| compound | symmetry | system | method | average nearest-neighbor distance ⟨d_NN⟩ [Å] | geometric slab thickness excluding atomic radii [Å] | minimum interatomic distance [Å] |
|---|---|---|---|---|---|---|
| LaCuCoP₂(100) surface | I4̄m2 | 7.9 Å slab | GGA-PBEsol | 2.354 | 6.179 | 2.165 |